Simulation summary

Compound & Space group & Case & Method & Remark & Work function [eV] \\
\hline
Nb3Al2 & P4/mbm & (100) facet, d_slab = 10.4 Å & HSE12s & - & 4.17 \\
Pt3Cu4 & R3m & (11-20) facet, d_slab = 6.7 Å & DFT-PBEsol & - & 4.83 \\
InSn5 & - & (010) film, about 14 Å thick ({110} on the underlying tetragonal axes), with Ge for the outermost Sn & AM05 & - & 4.29 \\
Ta6Ru7 & R-3m & (10-11) facet, d_slab = 13.1 Å & hybrid DFT (HSE06) & - & 4.11 \\
ordered Hf1.5Zr0.5Pd & P4mm & (110) facet, d_slab = 9.3 Å & SCAN+rVV10 & - & 3.95 \\
Nb2WS4Se2 & - & phosphorus at the selenium position (PSe) in a sheet, 1-in-8 replacement & DFT (r2SCAN) & doubtful & 6.05 \\
Hf2TiTe6 & C2/m & free-standing 2D crystal, 2-layer & r2SCAN+D3(BJ) & - & 4.90 \\
IrTe5 & - & (010)-oriented film, ~8 Å thick, outermost Te replaced by Se & DFT (r2SCAN) & - & 5.27 \\
CsSnBi & P63mc & (10-10) surface, 15.8 Å film & DFT (r2SCAN) & - & 2.85 \\
HfFePtAl & F-43m & (110) facet, d_slab = 8.7 Å & DFT-PBEsol & - & 4.42 \\
TiMo3 & P21/m & (010) facet, d_slab = 4.4 Å & DFT (r2SCAN) & - & 4.51 \\
Mg3HfNi4 & P4/mmm & (110) facet, d_slab = 10.9 Å & HISS & - & 4.03 \\
MgTiZn2 & Fm-3m & (110) facet, d_slab = 6.7 Å & HSE12 & - & 4.42 \\
WPt3 & Pmmn & (100) facet, d_slab = 9.1 Å & MS-PBEl & - & 5.34 \\
La3P2S & P-3m1 & (11-20) facet, d_slab = 8.4 Å & r2SCAN+SOC & - & 2.67 \\
Ag3O4 & - & (010)-oriented film, ~9 Å thick, outermost O replaced by N & DFT-PBEsol & - & 5.52 \\